Formula & Functional & Result \\
\hline
C2/m CoGe(001) on Cmce BaSiN2(010) & r2SCAN+rVV10 & shortest distance across 1.99 Å; interface dipole 3.15 eV \\
TaN(10$\bar{1}$0) (P$\bar{6}$m2)/RuS$_2$(100) interface & r2SCAN+rVV10 & shortest distance across 2.74 Å; interface dipole 0.604 eV \\
Cmcm CrB(021) on P63/mmc MoS2(0001) & r2SCAN+rVV10 & shortest distance across 2.19 Å; interface dipole -0.206 eV \\
TaB$_2$(0001)/cubic ZrO$_2$(111) interface & r2SCAN+rVV10 & shortest distance across 2.14 Å; interface dipole 1.05 eV \\
P-3m1 TiTe2(0001) on R-3m AgInO2(01-12) & r2SCAN+rVV10 & shortest distance across 3.04 Å; interface dipole -0.286 eV \\
TiN(100)/NaScO$_2$(10$\bar{1}$4) interface & r2SCAN+rVV10 & shortest distance across 2.32 Å; interface dipole 0.865 eV \\
P63cm GdInO3(10-10) on F-43m BP(100) & r2SCAN+rVV10 & shortest distance across 1.33 Å; interface dipole -1.64 eV \\
CaZn$_2$P$_2$(0001)/Si(111) interface, lattice match 3 & r2SCAN+rVV10 & shortest distance across 2.35 Å \\